Task: estimate the r²SCAN+rVV10 result for the (0001) face of Bi₄SnS₇ in P3̄m1, No. 164 (top layer S, then Bi, S and Bi and, on the other side, top layer S, then Bi, S and Sn).
Answer: mean E_surf 0.14 J m-2, cleavage energy 17.9 meV/Å^2 and mean direction-averaged surface stress (tensile positive) 0.1 N/m

Task: estimate the r²SCAN result for the (111) face of Mn₂Co₂₁B₆ in Fm3̄m, No. 225 (top layer Co, then 7 Co and, on the other side, top layer Mn, then 3 B).
Answer: mean E_surf 2.36 J m-2 and mean direction-averaged surface stress (tensile positive) 2.6 N/m

Task: estimate the r²SCAN result for the (10-11) surface of La3AlTiS7 in P63 (ending in half a plane of S over S and, on the other side, ending in half a plane of S over La).
Answer: mean E_surf 0.83 J m-2 and mean direction-averaged surface stress (tensile positive) 0.4 N/m

Task: estimate the r²SCAN result for the (0001) face of h-ZrRuP (top layer Ru₃P₂, then Zr₃P and, on the other side, top layer Zr₃P, then Ru₃P₂).
Answer: mean E_surf 2.48 J m-2 and mean direction-averaged surface stress (tensile positive) 1.0 N/m